Calculated properties

With r²SCAN, we obtain for Fe3Pt4 (I4/mmm, #139) a mean energy of a set of vacancies of 1.39 eV.

Calculations on Y12Pd5In (Immm, #71) with r²SCAN yield a mean energy of a set of vacancies of 1.55 eV.

Calculations on L12 LaPb3 with r²SCAN yield a mean energy of a set of vacancies of 0.53 eV.

With r²SCAN, we obtain for Sc2Ni3Ge5 (Cmc2_1, #36) a mean energy of a set of vacancies of 0.00 eV.

With r²SCAN, we obtain for hexagonal C40 TiSi2 a mean energy of a set of vacancies of 2.55 eV.

Calculations on L12 MnZn3 with r²SCAN yield a mean energy of a set of vacancies of 0.86 eV.

Calculations on CuAu-type NaBi with r2SCAN+rVV10 yield a mean energy of a set of vacancies of 0.64 eV.

With r²SCAN, we obtain for Nd5Ir2Pb (I4/mcm, #140) a mean energy of a set of vacancies of 1.00 eV.